Simulation summary

formula  method  net Bader charge of the adsorbate [e]  adsorption-induced work function shift Δφ for a surface area of 1.35 nm² per adsorbate [eV]  upper end of the adsorbate's harmonic vibrational spectrum [cm⁻¹]
adsorbed CCHCH(O)CC on Ru(10-15)  rev-vdW-DF2  -1.72  -0.11  3001